Computed values

rev-vdW-DF2 predicts that an ordered monolayer of the thiol C6H5F9S (R-SH → RS* + ½ H2, R = 1H,1H,2H,2H-perfluorohexyl) on (110) face of bare tantalum (molecules packed at 2.61 per nm², 1 to a cell) (remark: this kind of calculation missed its lab check; such tilts were far too large) has a chain tilt θ_t away from the perpendicular to the surface of 59 deg.
rev-vdW-DF2 predicts that an ordered monolayer of the phosphonic acid C4H11O3P (R-PO(OH)2 → RPO3H* + ½ H2, R = butyl) on (0001) face of bare rhenium (molecules packed at 3.81 per nm², 1 to a cell) (remark: this kind of calculation missed its lab check; such tilts were far too large) has a chain tilt θ_t away from the perpendicular to the surface of 53 deg.
rev-vdW-DF2 gives an ordered monolayer of the carboxylic acid C13H10O2 (R-COOH → RCOO* + ½ H2, R = biphenyl-4-yl) on (111) face of bare gold (molecules packed at 3.43 per nm², 1 to a cell) (remark: this kind of calculation missed its lab check; such tilts were far too large; without the herringbone reconstruction) a chain tilt θ_t away from the perpendicular to the surface of 44 deg.